Calculated properties

Within DFT (PBEsol), Nb₄Cr [C2/m, No. 12] is found to have a N(E) within ~0.2 eV of E_F of 1.208 states/eV per atom.
MgCo2BiO6 [R3] (-2% biaxial strain in the (0001) plane) was studied in r2SCAN meta-GGA, where its atomic volume equals 10 Å3/atom.
C₂₃H₁₁F₅Se₂S₂ [P1̄, No. 2] was studied in rVV10 (remark: doubtful), where its directional harmonic mean hole mass ⟨1/m_h*⟩⁻¹ equals 4.918 m_0.
Within DFT (PBEsol), Cr₂Ta₅ [R3̄m, No. 166] is found to have a N(E) within ~0.2 eV of E_F of 1.089 states/eV per atom.
SnCrS₂ [R3̄m, No. 166] (up-up-down spin configuration) was studied in HISS, where its net magnetization equals 0.2 μB/atom.
Within HSE06 hybrid DFT, AuRhBa₄ [C2/m, No. 12] is found to have an atomic volume of 47 Å3/atom.
Within DFT (PBEsol), Ge₃O₄ [Pbam, No. 55] (sheared by +1.12% between the [100] and [010] axes) is found to have a ΔE vs. the undeformed cell of 0.262 meV atom⁻¹ and a shearing stress of 0.602 GPa.
In₂Sr [P6/mmm, No. 191] was studied in r2SCAN meta-GGA (remark: doubtful: it relaxed to a cell whose proportions differ from the given one's by over 8%), where its Debye temperature derived from elastic moduli equals 183.1 K.
KRbCd2Ir2Cl12 [C2] was studied in PET-OMat-S (machine-learned potential), where its formation energy equals -1.2 eV atom⁻¹.
MgNa2SnSe4 [I-4] was studied in PET-OMat-S (machine-learned potential) (remark: doubtful: it relaxed to a cell whose proportions differ from the given one's by over 8%), where its atomic volume equals 31 Å3/atom.
Within HSE06 hybrid DFT, Co4ZnIn3 [P4/mmm] is found to have an atomic volume of 14 Å3/atom.
Within DFT (PBEsol), Cs₂H₂SSe [P1̄, No. 2] (pressurized to 1.5 GPa) is found to have an absorption edge at α = 10 μm⁻¹ of 3.784 eV, an optical reflectivity at a wavelength of 589 nm of 13.92 %, a refractive index at 589 nm of 2.190, an optical extinction coefficient at a wavelength of 589 nm of 0.000, a refractive index at 193 nm of 2.174 and an optical extinction coefficient at a wavelength of 193 nm of 1.121.
CuPt₂ [Fd3̄m, No. 227] was studied in r²SCAN+SOC, where its calculated energy band gap equals 0.0 eV.
Cd₃MgSeTe₃ [Amm2, No. 38] was studied in MACE-MPA-0 (machine-learned potential), where its softest optical mode frequency at q = 0 (negative if unstable) equals 27.59 1/cm.
Tl2PbBr4 [C2/m] was studied in PET-MAD-S 1.6 (machine-learned potential), where its Hill shear modulus equals 7.16 GPa, its Hill Young's modulus E_H equals 17.99 GPa, its isotropic Poisson ratio (VRH) equals 0.256, its longitudinal sound velocity v_l (polycrystalline) equals 1.899 km/s, its S-wave velocity of the polycrystalline material equals 1.087 km/s and its Debye temperature derived from elastic moduli equals 108.3 K.
Within PET-OMAD-S (machine-learned potential), In2Ga5 [R-3m] is found to have a formation energy of 0.1 eV atom⁻¹.
Sc2AuAl4Ge2 [I4/mmm] was studied in r2SCAN meta-GGA, where its formation energy equals -0.5 eV atom⁻¹.
Ru₈Ta [I4/mmm, No. 139] was studied in SevenNet-0 (machine-learned potential), where its atomic volume equals 15 Å3/atom.
Within r2SCAN meta-GGA, URh2Si2 [Fmmm] (+2.25% biaxial strain in the (110) plane, other dimensions held) is found to have a net magnetization of 0.0 μB/atom.
BiSnSe₂ [P2₁/m, No. 11] was studied in HSE06 hybrid DFT, where its N(E) within ~0.2 eV of E_F equals 0.227 states/eV per atom.
Within r2SCAN meta-GGA, VNb₂N₃ [R32, No. 155] (uniaxial [11̄00] strain of +2.4%) is found to have a c lattice constant of 8.386 Å, a density ρ of 7.504 g/cm3, a ⟨d_NN⟩ of 2.164 Å, a d_min(V–first shell) of 2.163 Å, a maximum distance from V to its first-shell neighbors of 2.199 Å and an average lateral strain of -0.533 %.
Within r2SCAN meta-GGA, In₂ScYN₄ [R3m, No. 160] (+3% biaxial strain in (0001), no Poisson relaxation) is found to have a ⟨d_NN⟩ of 2.370 Å, a d_min(Sc–first shell) of 2.317 Å and a maximum distance from Sc to its first-shell neighbors of 2.379 Å.
Within PBEsol+DMFT, HfMo₄SiN₂ [P6̄m2, No. 187] is found to have a max. long-lived d moment (PM state) of 0.187 μ_B, a largest instantaneous d-electron local moment of 1.779 μ_B and a mass enhancement factor of 1.124.
Co₇Fe [Pmmm, No. 47] was studied in DFT (PBEsol), where its atomic volume equals 10 Å3/atom.